r2SCAN meta-GGA gives a C dangling bond (backed by three Si) near the interface of SiO2 on the polar faces of 4H-SiC (0.8 Å into the 4H-SiC from interface 2, the C face, (000-1), of 4H-SiC against SiO2, total charge 0, reaction: C-H + H2O → C-OH + H2) (remark: one path at one site in one model; a lower spin state wasn't relaxed; not checked against measurements) a forward reaction barrier of 5.94 eV and an activation energy of the reverse reaction of 3.62 eV.